PdNiGe (space group P2₁/m) by DFT-PBEsol -> calculated band gap 0.00 eV
Ta₂Au (space group P4/nmm) by DFT-HSE06 -> calculated band gap 0.00 eV
Sr₂LaTaO₆ (space group C2/m) by MS0 -> calculated band gap 4.06 eV
In₃Ga₂AsSb₄ (space group Cm) by DFT-HSE06 -> calculated band gap 0.31 eV
CdHfF₆, (001) thin film, ca. 8 Å thick, outermost fluorine exchanged for hydrogen by HSE12s -> calculated band gap 4.36 eV
Pb4Se3Te (space group Imm2) by DFT-r2SCAN (remark: doubtful: this method may have relaxed the cell to another structure than the given one) -> calculated band gap 0.68 eV
MgSbSe₂I (space group C2/m), (010) face, 8.1 Å thick by HISS+SOC -> calculated band gap 2.50 eV
Li₄SrAs₂ (space group R-3m), (11-20) face, 4.4 Å thick by DFT-PBEsol -> calculated band gap 0.64 eV
Al₃BP₄ (space group Cm) by DFT-HSE06 -> calculated band gap 1.84 eV
TiNb₂N₃ (space group P-6m2), (11-20) face, 8.7 Å thick by DFT-HSE06 -> calculated band gap 0.00 eV
Sc₄PtCu₂Al (space group R-3m), (11-20) face, 4.6 Å thick by DFT-HSE06 -> calculated band gap 0.00 eV
Cr₄Ni (space group Fmmm), (010) face, 3.9 Å thick by DFT-HSE06 -> calculated band gap 0.00 eV
Cs₂PtH₄ (space group P4₂/mnm) by DFT-HSE06 -> calculated band gap 4.35 eV
SrRhGa₃ (space group I4mm) by DFT-r2SCAN -> calculated band gap 0.00 eV
SrTiN₂, (100) thin film, ca. 10 Å thick, outermost titanium exchanged for hafnium by DFT-HSE06 -> calculated band gap 2.12 eV
AgCuHgSiS₄ (space group I-4), (100) face, 11.0 Å thick by DFT-HSE06 -> calculated band gap 0.00 eV
sodium metathioantimonite (NaSbS₂), (001) thin film, ca. 11 Å thick, outermost sodium exchanged for lithium by HSEsol -> calculated band gap 0.90 eV
CaNi2Ga (space group P63/mmc), (11-20) surface, 10.2 Å film by vdW-DF2 -> calculated band gap 0.00 eV
ordered Cd₀.₄Zn₀.₆Se (space group R3m), (11-20) face, 8.2 Å thick by DFT-r2SCAN -> calculated band gap 2.09 eV
W2Mo3S6Se4 (space group Cm), sheet, 2 layers by HISS+SOC -> calculated band gap 1.74 eV
Sc₅S₆ (space group C2/m) by DFT-HSE06 -> calculated band gap 0.00 eV
Ti₂WRu (space group P4/mmm), (110) face, 4.3 Å thick by DFT-HSE06 -> calculated band gap 0.00 eV
Ba2Ag2AsSb (space group P-6m2), (11-20) surface, 9.4 Å film by SG4 -> calculated band gap 0.54 eV
L12 Fe₃Ni, (111) face, 6.0 Å thick by WC -> calculated band gap 0.00 eV